{"formula": "nickel disilicide", "sg": "Fm-3m", "case": "random vacancies on the Ni sublattice, concentration 9% on the nickel sublattice, 2.9 per 100 sites overall, frozen ions, orientationally averaged", "xc": "r²SCAN + Kubo-Greenwood on PBEsol geometries", "remark": "not checked against measurements", "residual resistivity ρ0 [μΩ cm]": 30.4, "residual resistivity per unit defect concentration [μΩ cm per % of sites]": 10}
{"formula": "Si–C scission (cluster: Si(CH₃)₂(OH)-CH₃, model for: low-k OSG, etchant: aq. HF₂⁻)", "case": "3 additional explicit water molecules, 1 M etchant, direct pathway without adduct formation", "xc": "ωB97M-V/SMD//B3LYP-D4", "remark": "this method missed its lab check", "electronic energy ΔE of the prereaction complex referenced to the free reactants [kJ/mol]": -33.9, "electronic energy of the transition state relative to the separated reactants (Si-F forms, Si-C breaks and H transfer) [kJ/mol]": 106.3, "relative electronic energy of the product complex (separated reactants set to zero) [kJ/mol]": -139.0}
{"formula": "p(2×1)-O/Mo(110) (0.5 ML, threefold hollow)", "case": "surface Mo atom (bonded to 2 O and 10 Mo, and to S of the adsorbate; 1.1 Å below the adsorbate-free surface's top heavy atom) beside reacted HexSH (split into C6H13S (on Mo) and H (on Mo)), areal coverage of 0.89 per square nanometer", "xc": "PBEsol ΔSCF on r²SCAN+rVV10 geometries", "remark": "its lab check passed, but had no case like this; other products may be lower", "EB(Mo 3d5/2) (EF = 0, calibrated to one experimental line) [eV]": 228.28, "ΔBE(Mo 3d5/2) vs. the substrate peak [eV]": 0.39}
{"formula": "an adatom of Co on free-standing monolayer 2H-MoSe2", "xc": "r²SCAN+rVV10", "remark": "not checked against measurements", "formation energy of the neutral defect relative to hcp Co [eV]": 2.89}
{"formula": "Cu(111) (clean surface)", "case": "reaction C3H7Cl2Si* → C3H7* + Cl2Si* at a full inhibitor layer of trichloro(propyl)silane (bound by Si(nPr)Cl3 → SiC3H7Cl2* + Cl*; 2.0 per nm²), lateral cell area: 1.48 nm²", "xc": "r²SCAN+rVV10", "remark": "this method missed its lab check on layers' densities and losses; the products may lie far above their lowest places", "energy change of reaction, with the products still adsorbed [eV]": 1.49}
{"formula": "an isolated pair of neutral Kr and Cs atoms", "case": "lowest electronic state found, head-on collision, by centre-of-mass energy", "xc": "scalar-relativistic LDA", "remark": "not checked against measurements", "distance of closest approach at 1 eV [Å]": 2.671, "distance of closest approach at 3 eV [Å]": 2.369, "distance of closest approach at 10 eV [Å]": 2.003, "distance of closest approach at 30 eV [Å]": 1.649, "distance of closest approach at 100 eV [Å]": 1.270, "distance of closest approach at 300 eV [Å]": 0.961}
{"formula": "loss of one O atom from adsorbed CF₂C(O)CHC(CF₃)O to the surface, forming CF₃CCHC(CF₂)O* and O*, on Al-terminated CuAl₂(001) (θ phase)", "xc": "harmonic transition-state theory on optB88-vdW//rev-vdW-DF2", "remark": "the same calculation in rev-vdW-DF2 missed its lab check on barriers; further bonds break past the saddle", "log10(kf/s⁻¹) at 200 °C": 11.0, "log10(kf/s⁻¹) at 300 °C": 11.4, "log10(kf/s⁻¹) at 400 °C": 11.7, "300 °C reverse rate constant per site at unit coverages, log10(k/s⁻¹)": -2.8}
{"formula": "Pt8In2As", "sg": "P4/mmm", "case": "r2SCAN structure", "xc": "PBEsol + Boltzmann transport with a constant mean free path", "remark": "the same calculation in r2SCAN missed its lab check", "Hall carrier density at 295 K from the absolute value of the average Hall coefficient [×10²² cm⁻³]": 0.840, "μH(295 K) per nm of mean free path [cm2/V·s]": 3.49}